Calculations on La₂NiHfO₆ (#123) with DFT (PBEsol) yield a ΔHf of -2.92 eV/atom.